| Formula | Symmetry | Case | Theory | Remark | Result |
|---|---|---|---|---|---|
| cubic AuSb | Fm-3m, No. 225 | - | AM05 | - | DOS within ~0.4 eV of E<sub>F</sub> 0.486 states/eV per atom |
| tetragonal Nb<sub>2</sub>Pt<sub>9</sub>Au | P4/mmm, No. 123 | neutral Au<sub>Nb</sub> center, cell size N<sub>atoms</sub> = 24 | MVS | - | DOS within ~0.4 eV of E<sub>F</sub> 0.697 states/eV per atom |
| cubic TaCo<sub>4</sub>Cu | F-43m, No. 216 | neutral Cu<sub>Co</sub> center, cell size N<sub>atoms</sub> = 24 | optB86b-vdW | - | DOS within ~0.4 eV of E<sub>F</sub> 1.229 states/eV per atom; spin polarization P close to the Fermi level -39.01 %; net spin magnetization integrated over the cell 9.183 μB; largest atomic spin magnetic moment 0.751 μB |
| triclinic GeSiC | P1, No. 1 | Pb<sub>Ge</sub> center (site 3 of 4), on 1 of 8 sublattice sites | HSE06 | - | DOS within ~0.4 eV of E<sub>F</sub> 0.099 states/eV per atom |
| rhombohedral PtAu<sub>5</sub>Zn<sub>2</sub> | R-3m, No. 166 | dopants on mutually distant sites | PBEsol | - | DOS within ~0.4 eV of E<sub>F</sub> 0.349 states/eV per atom |
| cubic ScNbCo<sub>4</sub> | F-43m, No. 216 | neutral Nb<sub>Sc</sub> center, cell size N<sub>atoms</sub> = 24 | vdW-DF-cx | - | DOS within ~0.4 eV of E<sub>F</sub> 1.407 states/eV per atom; spin polarization P close to the Fermi level -1.76 %; net spin magnetization integrated over the cell 0.761 μB; largest atomic spin magnetic moment 0.073 μB |
| tetragonal NbW<sub>5</sub>Mo<sub>2</sub> | I4/mmm, No. 139 | neutral Mo<sub>Nb</sub> center, cell size N<sub>atoms</sub> = 32 | r2SCAN+SOC | - | DOS within ~0.4 eV of E<sub>F</sub> 0.416 states/eV per atom |
| orthorhombic Mg<sub>2</sub>PtH<sub>4</sub> | Fmmm, No. 69 | - | LDA | - | DOS within ~0.4 eV of E<sub>F</sub> 0.096 states/eV per atom |
| orthorhombic ZrRhAs | Pnma, No. 62 | - | HISS | doubtful: the average over energy may be far from the value at the Fermi level itself, and can even change the other way | DOS within ~0.4 eV of E<sub>F</sub> 0.127 states/eV per atom |
| LaZrGe | I4/mmm | neutral La vacancy, 30-atom cell | HISS | - | DOS within ~0.4 eV of E<sub>F</sub> 0.889 states/eV per atom |
| hexagonal Zr<sub>3</sub>InN<sub>2</sub> | P6<sub>3</sub>/mmc, No. 194 | S<sub>N</sub> center, on 1 of 12 sublattice sites | HISS | - | DOS within ~0.4 eV of E<sub>F</sub> 0.321 states/eV per atom |
| orthorhombic Pd<sub>6</sub>MnCoPt<sub>2</sub>Ni<sub>14</sub> | Fmm2, No. 42 | - | r2SCAN | - | DOS within ~0.4 eV of E<sub>F</sub> 1.033 states/eV per atom; spin polarization P close to the Fermi level -70.26 %; largest atomic spin magnetic moment 3.921 μB; formation energy referenced to the Pmm2 phases of Pd<sub>3</sub>CoPtNi<sub>7</sub> and Pd<sub>3</sub>MnPtNi<sub>7</sub> -0.206 meV per atom |
| monoclinic ordered Ta<sub>0.5</sub>Nb<sub>0.5</sub>Ge<sub>2</sub> | C2/m, No. 12 | neutral Ta<sub>Nb</sub> center, cell size N<sub>atoms</sub> = 48 | r2SCAN | - | DOS within ~0.4 eV of E<sub>F</sub> 0.280 states/eV per atom |
| MgCu3Zn9 | P-1 | neutral Zn vacancy (12-fold site), 26-atom cell | N12 | - | DOS within ~0.4 eV of E<sub>F</sub> 0.242 states/eV per atom |
| tetragonal ordered Sr<sub>4</sub>As<sub>0.5</sub>P<sub>2.5</sub> | I-4, No. 82 | neutral H<sub>i</sub> center, cell size N<sub>atoms</sub> = 28 | r2SCAN | - | DOS within ~0.4 eV of E<sub>F</sub> 0.737 states/eV per atom |
| Zr3O | R-3c | Nb substituting for Zr, 1 in 24 | HSE06 | - | DOS within ~0.4 eV of E<sub>F</sub> 0.374 states/eV per atom |
| orthorhombic FeNiGe<sub>4</sub> | Cmmm, No. 65 | - | vdW-DF2 | - | DOS within ~0.4 eV of E<sub>F</sub> 0.375 states/eV per atom; spin polarization P close to the Fermi level 13.19 %; largest atomic spin magnetic moment 0.828 μB |
| tetragonal Mn<sub>7</sub>RuN<sub>8</sub> | P4/mmm, No. 123 | dopants on mutually distant sites | r2SCAN | not the ground state | DOS within ~0.4 eV of E<sub>F</sub> 0.466 states/eV per atom; spin polarization P close to the Fermi level 44.83 %; net spin magnetization integrated over the cell 52.84 μB; largest atomic spin magnetic moment 3.528 μB |
| tetragonal Ti<sub>8</sub>N<sub>4</sub>O | P-4m2, No. 115 | - | rev-vdW-DF2 | - | DOS within ~0.4 eV of E<sub>F</sub> 0.622 states/eV per atom |
| CaTi2Ga4 | I4/mmm | - | PBEsol | - | DOS within ~0.4 eV of E<sub>F</sub> 0.727 states/eV per atom; isotropic shear modulus μ (Hill approximation) 54.00 GPa; Hill-averaged Young's modulus 134.9 GPa; C<sub>11</sub> 148.6 GPa; C<sub>12</sub> 69.13 GPa; C<sub>13</sub> 66.20 GPa |
| 1T-niobium diselenide | P-3m1, No. 164 | vanadium-on-Nb substitution, on 1 of 9 sublattice sites | BEEF-vdW | - | DOS within ~0.4 eV of E<sub>F</sub> 0.510 states/eV per atom; spin polarization P close to the Fermi level -0.83 %; largest atomic spin magnetic moment 1.550 μB |
| Yb4Os7Ge6 | Im-3m | neutral Ge vacancy, 34-atom cell | r2SCAN | doubtful | DOS within ~0.4 eV of E<sub>F</sub> 1.882 states/eV per atom |
| rock-salt NbC | Fm-3m | Al substituting for Nb, 1 in 27 | HSE06 | - | DOS within ~0.4 eV of E<sub>F</sub> 0.285 states/eV per atom |
| trigonal TaWSe<sub>2</sub>Te<sub>2</sub> | P3m1, No. 156 | neutral V<sub>Ta</sub> center (next to 6 Se), cell size N<sub>atoms</sub> = 36 | MN12-SX | doubtful: the cells may differ in a second way, such as a distortion that only some of them made, so their differences needn't come from the stated change | DOS within ~0.4 eV of E<sub>F</sub> 0.302 states/eV per atom |